1. SiF2 adsorbed on Mo(110): r2SCAN+rVV10//rev-vdW-DF2 (remark: the same calculation in rev-vdW-DF2 missed its lab check on binding energies) harmonic Gibbs free energy of adsorption at 10 Pa and 200 °C -1.63 eV, harmonic Gibbs free energy of adsorption at 10 Pa and 300 °C -1.38 eV, harmonic Gibbs free energy of adsorption at 10 Pa and 400 °C -1.14 eV